We ran DFT-r2SCAN on MoWC2 (P3m1) and found that its calculated Eg is 0.00 eV. Measurements on MoWC2 (hexagonal, P-6m2) find a band gap of 0 eV (a metal, no gap).

We ran DFT-PBE on monoclinic HfO4Sn (P21/m, No. 11) and found that its calculated Eg is 2.46 eV.

When monoclinic NbS4Sc (P2/m, No. 10) is calculated with rev-vdW-DF2, the calculated Eg is 0.00 eV.

We ran DFT-r2SCAN on tetragonal NbO4V (I41md, No. 109) (cell parameters taken from TiVO4) and found that its calculated Eg is 0.00 eV.